Calculations on H interstitial segregant at the (112)[11̄0] symmetrical tilt grain boundary in C11b-type WSi₂ (0.82 nm² per solute atom) with GGA-PBEsol (remark: not checked against measurements) yield a ΔE_seg for the preferred segregation site, vs an interstitial site in bulk WSi₂ (<0 = bound) of -1.10 eV.
Calculations on N occupying an interstitial site at the coincidence-site-lattice (CSL) interface of tetragonal WSi₂(110) and WC-structured TaN(0001) with Ta termination (area per solute 0.71 nm², supercell with 4:9 surface cells, rotation angle 0.2°, in-plane strains in TaN of 3.1% and 2.3%) with RPBE (remark: not checked against measurements; an idealized interface, with no sites tried inside the TaN) yield a ΔE_seg for the preferred segregation site, vs an interstitial site in bulk WSi₂ (<0 = bound) of -4.02 eV.